r2SCAN+rVV10 run on AsTe (P-3m1, #164) finished: calculated energy band gap = 0.0 eV
HSE06 run on YNbCo2Sb2 (Pmn21) finished: calculated energy band gap = 1.4 eV
r2SCAN run on PPt2Sr (P6222, #180) finished: mean imaginary part of the interband dielectric function from 800 to 2500 nm = 22
r2SCAN+rVV10 shifted to the HSE06 gap run on C5H6ClN3O (P21/c, #14) finished: direct absorption onset at α = 1 μm⁻¹ = 4.45 eV, calculated onset–gap separation (E_onset − E_gap) = 0.02 eV, direct absorption onset at α = 10 μm⁻¹ = 4.50 eV, direct-transition absorption coefficient α(589 nm) = 0.00 per μm, ideal solar cell efficiency for a 0.5 μm thick absorber with direct absorption only = 0.0 %
r2SCAN run on V12IrSi3 (Pmmm) finished: optical reflectivity R at 450 nm = 60 %, optical reflectivity R at 550 nm = 62 %, optical reflectivity R at 633 nm = 64 %, optical reflectivity R at 650 nm = 64 %
r2SCAN run on Zr4GaC2S (P-6m2) finished: optical reflectivity R at 450 nm = 42 %, optical reflectivity R at 550 nm = 44 %, optical reflectivity R at 633 nm = 46 %, optical reflectivity R at 650 nm = 47 %
r2SCAN+U+rVV10 run on I3KTi (P1, #1) finished: formation energy from the elements = -1.3 eV per atom
r2SCAN run on Ca2Ga4IrZn3 (P-4m2, #115) finished: ħω_p = 5.22 eV, Fermi velocity v_F (rms) = 7.06 ×10⁵ m/s, figure of merit ρ_0λ = 13.5 ×10⁻¹⁶ Ω m², minimum plasma frequency = 3.27 eV, highest plasma frequency ω_p in any direction = 5.96 eV, resistivity × MFP along the best axis = 10.5 ×10⁻¹⁶ Ω m²